Computed values

Task: estimate the r²SCAN+rVV10 result for Au1 Br2 Cl1 Fr1 (#139).
Answer: basal-plane hole effective mass 0.13 m₀ and hole mass parallel to the c-axis 1.5 m₀

Q: What does DFT (r2SCAN) give for Cd3 Mg1 O12 Se4 (#2)?
A: The mean net atomic charge of Mg from Bader analysis is 1.78 e, the mean net atomic charge of Cd from Bader analysis is 1.40 e, the mean net atomic charge of Se from Bader analysis is 2.05 e and the mean net atomic charge of O from Bader analysis is -1.18 e.

Task: estimate the r²SCAN+U result for Br6 Cs4 Pu1 (#64).
Answer: occupied Br 4p band centre relative to the VBM -4.84 eV

Q: What does DFT (r2SCAN) give for B2 Fe1 Ta2 (#71)?
A: The mean combined spin moment of each Fe atom and the polarization it induces is 2.02 μB.

Task: estimate the DFT (r2SCAN) result for Ca1 Ni5 (#74).
Answer: NN Ni–Ni separation 2.40 Å and Ca–Ni nearest-neighbor distance 2.82 Å

Task: estimate the r²SCAN+U+rVV10 shifted to the HSE06 gap result for Cl6 Cs2 Rb1 Ti1 (#12).
Answer: long-wavelength refractive index 1.68, optical dielectric constant 2.82, 589 nm refractive index 1.71, zero-frequency electronic birefringence Δn(0) 0.009, birefringence value (Δn) at λ = 589 nm 0.011 and direct absorption onset at α = 1 μm⁻¹ 4.80 eV

Task: estimate the r²SCAN+rVV10 shifted to the HSE06 gap result for C₃₂H₃₀O₈S₂ (#2).
Answer: refractive index n for 589 nm light polarised at 20° to the c axis 1.57, index of refraction at 34° to the a-axis for a wavelength of 589 nm 1.63 and refractive index n at 42° from [010] (λ = 589 nm) 2.59

Q: What does DFT (r2SCAN) give for Mo4 Ta2 V3 (#12)?
A: The mean net atomic charge of Ta from Bader analysis is 0.08 e, the mean net atomic charge of V from Bader analysis is 0.57 e and the mean net atomic charge of Mo from Bader analysis is -0.47 e.

Q: What does r²SCAN+rVV10 give for C₂₄H₂₆O₆S₂ (#2)?
A: The electron effective mass along a direction 3° from [100] is 2.5 m₀ and the electron effective mass at 10° from the b axis is 9.4 m₀.

Task: estimate the r²SCAN+rVV10 result for Ba3 Ca2 S6 Sr1 (#12).
Answer: elastic tensor component C11 89.1 GPa, elastic tensor component C12 28.5 GPa, elastic tensor component C13 36.5 GPa, elastic tensor component C22 89.0 GPa, elastic tensor component C23 36.5 GPa and elastic tensor component C33 88.1 GPa

Task: estimate the DFT (r2SCAN) result for MnPd4PtAs (P4/mmm).
Answer: ħω_p 4.67 eV, rms band velocity at the Fermi level 7.14 ×10⁵ m/s, product of electrical resistivity ρ and carrier mean free path λ 16.8 ×10⁻¹⁶ Ω m², lowest plasma frequency ω_p 4.42 eV, largest principal value of ω_p 5.15 eV and resistivity–mean free path product along the best axis 13.7 ×10⁻¹⁶ Ω m²

Task: estimate the DFT (r2SCAN) result for Dy3 Fe1 Ga1 S7 (#173).
Answer: K/G 1.94, longitudinal speed of sound 4.48 km s⁻¹, shear sound velocity 2.48 km s⁻¹, average sound speed v_avg 2.76 km s⁻¹, Debye temperature 300 K and amorphous limit of the lattice thermal conductivity 0.70 W/m-K